DFT results

With CCSD(T)//ωB97X-D3(BJ), we obtain for the dissociative (e,2e) reaction of gas-phase SiH$_{4}$ leading to neutral SiH$_{3}$ and the H⁺ ion (remark: not checked against measurements) a 0 K thermochemical limit for the reaction of 17.50 eV.